Calculated properties

## non-crystalline Ga-Zn oxide of metal composition Ga:Zn = 1:2, Ga atom (bonded to 4 O; 2.37 Å from the defect) at interstitial H (charge -1; as a hydroxyl; nearest metals Ga at 2.4 Å, Zn at 2.4 Å, Zn at 2.5 Å, Zn at 2.6 Å and Zn at 2.7 Å)
HSE06 on r2SCAN geometries results
remark: such values missed their lab check; a learned potential made the glass; metals trap two of the electrons, and in HSE06 such forms are almost never as stable as charge +1
⁷¹Ga C_Q: 19.2 MHz

## non-crystalline Ga-Zn oxide of metal composition Ga:Zn = 5:1, Ga atom (bonded to 5 O at 1.79 to 2.28 Å), pristine, quenched model 5
LAK on r2SCAN geometries results
remark: such values missed their lab check; a learned potential made the glass
⁷¹Ga C_Q: -19.1 MHz

## Ga2O3 with an amorphous structure, Ga atom (with a share of the trapped electrons; neighbours O at 1.88, 1.90, 2.06 and 2.08 Å; nearest metal Ga at 2.41 Å; 3.46 Å from the defect) at interstitial H (charge -1; as a hydroxyl; nearest metals Ga at 2.4 Å, Ga at 2.6 Å, Ga at 2.6 Å, Ga at 2.7 Å and Ga at 2.8 Å)
HSE06 on r2SCAN geometries results
remark: such values missed their lab check; a learned potential made the glass; metals trap two of the electrons; includes a lasting rearrangement of the glass
⁷¹Ga C_Q: -26.1 MHz
quadrupolar asymmetry parameter η_Q: 0.59

## amorphous In-Ga oxide (In:Ga = 1:2), Ga atom (bonded to 5 O; 2.39 Å from the defect) at an O vacancy holding two H (charge +2; as one H on metal and a hydroxyl; the missing O was bonded to 2 In and 1 Ga; nearest metals Ga at 1.9 Å, In at 2.7 Å, Ga at 3.0 Å, Ga at 3.2 Å and In at 3.4 Å)
r²SCAN results
remark: such values missed their lab check; a learned potential made the glass
⁷¹Ga C_Q: 20.5 MHz
quadrupolar asymmetry parameter η_Q: 0.45

## non-crystalline In-Ga oxide of metal composition In:Ga = 2:1, Ga atom (bonded to 4 O at 1.83 to 1.90 Å), pristine, quenched model 3
r2SCAN with semicore states results
remark: such values missed their lab check; a learned potential made the glass
⁷¹Ga C_Q: -19.0 MHz

## non-crystalline In-Ga oxide of metal composition In:Ga = 1:5, Ga atom (bonded to 4 O; 2.66 Å from the defect) at interstitial H (charge +1; as a hydroxyl; nearest metals Ga at 2.4 Å, Ga at 2.5 Å, In at 2.5 Å, Ga at 2.7 Å and Ga at 3.3 Å)
HSE06 on r2SCAN geometries results
remark: such values missed their lab check; a learned potential made the glass
⁷¹Ga C_Q: -19.7 MHz

## a-InGaZnO (In:Ga:Zn = 1:3:6), Ga atom (bonded to 4 O at 1.82 to 1.86 Å), pristine, quenched model 6
r2SCAN with semicore states results
remark: such values missed their lab check; a learned potential made the glass
⁷¹Ga C_Q: 15.4 MHz

## non-crystalline Ga-Zn oxide of metal composition Ga:Zn = 1:1, Ga atom (bonded to 4 O; 3.85 Å from the defect) at interstitial H (charge -1; as a hydroxyl; nearest metals Zn at 2.4 Å, Zn at 2.5 Å, Ga at 2.6 Å, Zn at 2.7 Å and Ga at 2.9 Å)
HSE06 on r2SCAN geometries results
remark: such values missed their lab check; a learned potential made the glass; metals trap two of the electrons
⁷¹Ga C_Q: 14.2 MHz

## melt-quenched amorphous InGaZnO4 (quench rate 3 K/ps), Ga atom (bonded to 5 O; 3.07 Å from the defect) at an O vacancy (charge +2; the missing O was bonded to 1 Ga and 2 Zn; nearest metals Zn at 2.1 Å, Ga at 2.1 Å, Zn at 2.9 Å, In at 2.9 Å and Ga at 3.1 Å)
LAK on r2SCAN geometries results
remark: such values missed their lab check; a learned potential made the glass; includes a lasting rearrangement of the glass
⁷¹Ga C_Q: -15.5 MHz

## a-InGaZnO (In:Ga:Zn = 1:4:1), Ga atom (with a share of the trapped electrons; neighbours O at 1.90, 1.93 and 1.96 Å; nearest metal Ga at 2.42 Å; 1.24 Å from the defect) at an O vacancy (charge 0; the missing O was bonded to 3 Ga; nearest metals Ga at 1.2 Å, Ga at 1.7 Å, Ga at 3.0 Å, Zn at 3.1 Å and Ga at 3.5 Å)
LAK on r2SCAN geometries results
remark: such values missed their lab check; a learned potential made the glass; the sign means little, as η is near 1
⁷¹Ga C_Q: -15.2 MHz
quadrupolar asymmetry parameter η_Q: 0.97

## amorphous In-Ga-Zn oxide (In:Ga:Zn = 2:1:2), Ga atom (neighbours O at 1.82, 1.83 and 1.86 Å; H at 1.63 Å; nearest metal Zn at 2.96 Å; 1.63 Å from the defect) at an O vacancy holding two H (charge 0; as two H on metals; the missing O was bonded to 1 In, 1 Ga and 1 Zn; nearest metals Ga at 1.7 Å, Zn at 2.1 Å, In at 2.2 Å, Zn at 3.4 Å and Ga at 3.5 Å)
HSE06 on r2SCAN geometries results
remark: such values missed their lab check; a learned potential made the glass
⁷¹Ga C_Q: -10.2 MHz
quadrupolar asymmetry parameter η_Q: 0.67

## amorphous Ga-Zn oxide (Ga:Zn = 2:1), Ga atom (bonded to 5 O; 3.90 Å from the defect) at interstitial H (charge -1; as H on metal; nearest metals Ga at 1.6 Å, Zn at 1.8 Å, Zn at 3.0 Å, Ga at 3.4 Å and Ga at 3.4 Å)
HSE06 on r2SCAN geometries results
remark: such values missed their lab check; a learned potential made the glass; usually not the lowest form at this charge
⁷¹Ga C_Q: 24.4 MHz